DFT results

Calculations on a rearranged NH2- and NH-terminated amorphous Si3N4 surface at an adsorbed HF coverage of 6.9 nm⁻² (1.16 nm² cell) with rev-vdW-DF2//r²SCAN+rVV10 (remark: a rebuilt layer, which a real surface needn't reach; one patch of a glass that a learned potential made) yield a ΔE_vac vs. the unmodified surface (referenced to the potential deep in the slab) of 0.48 eV.

With HSE06//r²SCAN+rVV10, we obtain for AlN(10-10), with one OH on each top Al and one H on each top N, after replacing 6.5 OH per nm² by Cl (0.93 nm² cell) (remark: the starting surface has a lower form) a ΔE_vac vs. the unmodified surface (referenced to the potential deep in the slab) of 1.59 eV.

Calculations on Si0.5Ge0.5(100), with OH on each dimer's Si and H on its Ge, on alternate sides of the row, after replacing 0.8 OH per nm² by F (1.23 nm² cell) with r²SCAN+rVV10 (remark: one random arrangement of the alloy; this method missed its lab check on level shifts) yield a ΔE_vac vs. the unmodified surface (referenced to the potential deep in the slab) of 0.22 eV.

Calculations on a rearranged configuration of a-InGaZnO4 with surface OH after HCl adsorption at 1.7 molecules/nm² (1.16 nm² cell) with RPBE//r²SCAN+rVV10 (remark: a rebuilt layer, which a real surface needn't reach; one patch of a glass that a learned potential made) yield a ΔE_vac vs. the unmodified surface (referenced to the potential deep in the slab) of 0.42 eV.

With rev-vdW-DF2//r²SCAN+rVV10, we obtain for a rearranged form of amorphous Al2O3 with OH, after replacing 5.4 OH per nm² by Br (1.11 nm² cell) (remark: a rebuilt layer, which a real surface needn't reach; one patch of a glass that a learned potential made) a ΔE_vac vs. the unmodified surface (referenced to the potential deep in the slab) of 2.59 eV.

Calculations on HF-dosed hydroxylated m-ZrO2(-111), 4.5 bridging OH/nm² before dosing and 4.5 HF/nm² adsorbed (1.33 nm² cell) with HSE06//r²SCAN+rVV10 (remark: a rebuilt layer, which a real surface needn't reach) yield a ΔE_vac vs. the unmodified surface (referenced to the potential deep in the slab) of 0.74 eV.

Calculations on hydroxylated bixbyite Y2O3(111), with 3.1 bridging OH per nm², after adsorbing 3.1 HF per nm² (1.94 nm² cell) with RPBE//r²SCAN+rVV10 (remark: a rebuilt layer, which a real surface needn't reach) yield a ΔE_vac vs. the unmodified surface (referenced to the potential deep in the slab) of -0.36 eV.

With HSE06//r²SCAN+rVV10, we obtain for hydroxylated monoclinic HfO2(-111), with 2.3 terminal OH and 2.3 bridging OH per nm², after replacing 4.6 OH per nm² by Cl (1.31 nm² cell) a ΔE_vac vs. the unmodified surface (referenced to the potential deep in the slab) of 1.05 eV.

With r²SCAN+rVV10, we obtain for initially bare diamond(100), with symmetric dimers (2×1), after adsorbing 7.9 F per nm² (1.01 nm² cell) (remark: r2SCAN+rVV10's magnetism here may be an artefact; this method missed its lab check on level shifts) a ΔE_vac vs. the unmodified surface (referenced to the potential deep in the slab) of 1.01 eV.

With rev-vdW-DF2//r²SCAN+rVV10, we obtain for partially Cl-substituted Si(100)-(2×1) with one OH and one H per dimer and all OH on the same side of the row, 0.8 OH nm⁻² exchanged for Cl (1.18 nm² cell) (remark: r2SCAN+rVV10 missed its lab check on level shifts) a ΔE_vac vs. the unmodified surface (referenced to the potential deep in the slab) of 0.37 eV.

Calculations on hydroxyl-covered β-Ga2O3(010) (5.8 bridging and 5.8 terminal OH/nm²) after OH-to-F ligand exchange at 8.7 sites/nm² (1.37 nm² cell) with RPBE//r²SCAN+rVV10 (remark: a rebuilt layer, which a real surface needn't reach) yield a ΔE_vac vs. the unmodified surface (referenced to the potential deep in the slab) of 1.63 eV.

With RPBE//r²SCAN+rVV10, we obtain for fluorinated cubic bixbyite In2O3(111), with 3.4 bridging F per nm², after replacing 3.4 O per nm² by 2 F each (1.78 nm² cell) (remark: a rebuilt layer, which a real surface needn't reach) a ΔE_vac vs. the unmodified surface (referenced to the potential deep in the slab) of 0.31 eV.

Calculations on a rearranged configuration of a-SiO2 with free surface OH after HF adsorption at 0.7 molecules/nm² (1.45 nm² cell) with r²SCAN+rVV10 (remark: a rebuilt layer, which a real surface needn't reach; one patch of a glass that a learned potential made) yield a ΔE_vac vs. the unmodified surface (referenced to the potential deep in the slab) of 0.44 eV.

Calculations on the previously adsorbate-free (110) face of rutile-structure SnO2 in which 2 chlorine atoms take the place of each of 1.6 oxygen atoms per nm² (1.29 nm² cell) with HSE06//r²SCAN+rVV10 (remark: sensitive to the slab's thickness) yield a ΔE_vac vs. the unmodified surface (referenced to the potential deep in the slab) of 0.27 eV.

Calculations on the initially bare (10-10) surface of wurtzite ZnO after O→S exchange of 4.5 per nm² (1.34 nm² cell) with rev-vdW-DF2//r²SCAN+rVV10 yield a ΔE_vac vs. the unmodified surface (referenced to the potential deep in the slab) of 0.57 eV.

With r²SCAN+rVV10, we obtain for a rearranged form of fluorinated rutile TiO2(110), with terminal F and bridging F, after replacing 3.5 O per nm² by 2 F each (1.15 nm² cell) (remark: a rebuilt layer, which a real surface needn't reach; sensitive to the slab's thickness) a ΔE_vac vs. the unmodified surface (referenced to the potential deep in the slab) of 0.34 eV.

Calculations on the initially clean α-MoO3(010) surface after adsorption of 7.0 HF molecules per nm² (1.29 nm² cell) with RPBE//r²SCAN+rVV10 (remark: a rebuilt layer, which a real surface needn't reach; the slab may be too thin) yield a ΔE_vac vs. the unmodified surface (referenced to the potential deep in the slab) of -0.51 eV.

Calculations on initially bare Ge(100), with buckled dimers (p(2×2)), after adsorbing 12.5 Cl per nm² (1.28 nm² cell) with RPBE//r²SCAN+rVV10 (remark: a rebuilt layer, which a real surface needn't reach; r2SCAN+rVV10 missed its lab check on level shifts) yield a ΔE_vac vs. the unmodified surface (referenced to the potential deep in the slab) of 1.57 eV.